Computed values

Task: estimate the rev-vdW-DF2 result for an ordered monolayer of the amine C10H6F17N (R-NH2 → RNH2*, R = 1H,1H,2H,2H-perfluorodecyl) on clean wz-ZnO(10-10) surface (2.39 molecules per nm², 2 per cell) (remark: this kind of calculation missed its lab check; such changes were mostly too negative).
Answer: change in work function on coating (the step in the vacuum level, with no band bending) -1.17 eV

Q: What does rev-vdW-DF2 give for an ordered monolayer of the thiol C12H26S (R-SH → RS* + ½ H2, R = dodecyl) on bare TiC(100) surface (5.36 molecules per nm², 1 per cell) (remark: this kind of calculation missed its lab check; such changes were mostly too negative)?
A: The change in work function on coating is -2.12 eV.

Q: What does r2SCAN+rVV10 on rev-vdW-DF2 geometries give for an ordered monolayer of the amine C6H7N (R-NH2 → RNH2*, R = phenyl) on bare GaN(10-10) surface (2.43 molecules per nm², 2 per cell) (remark: this kind of calculation missed its lab check; such changes were mostly too negative; protons moved, so the layer isn't quite the equation's product)?
A: The change in work function on coating (the step in the vacuum level, with no band bending) is -1.01 eV.

Task: estimate the r2SCAN+rVV10 on rev-vdW-DF2 geometries result for an ordered monolayer of the phosphonic acid C10H6F17O3P (R-PO(OH)2 → RPO3* + H2, R = 1H,1H,2H,2H-perfluorodecyl) on bare Al(111) (2.9 molecules per nm², 1 per cell) (remark: this kind of calculation missed its lab check; such changes were mostly too negative; a thicker slab binds a little more weakly).
Answer: change in work function on coating 0.73 eV